First-principles data

1. tetragonal BaMgPF [P4/nmm]: GGA-PBEsol (remark: without LO-TO splitting) ω_max(Γ) 368 cm-1